First-principles data

| Formula | Symmetry | Case | Theory | Result |
|---|---|---|---|---|
| Pb3SnSe3Te | R3m | -1% biaxial strain in the (0001) plane | DFT-r2SCAN | a-axis lattice constant 4.358 Å; c lattice constant 43.87 Å; density ρ 7.626 g/cm³; mean nearest-neighbour (NN) spacing 3.029 Å; shortest Pb–X distance (X in the first shell) 3.006 Å; longest Pb bond length in the first coordination shell 3.311 Å |
| barium calcium tungsten oxide | C2/m, monoclinic | - | DFT-r2SCAN | a-axis lattice constant 10.28 Å; b-axis length 5.933 Å; c lattice constant 5.962 Å; density ρ 6.655 g/cm³; mean nearest-neighbour (NN) spacing 2.131 Å; cell angle beta (conventional cell) 125.3 degrees |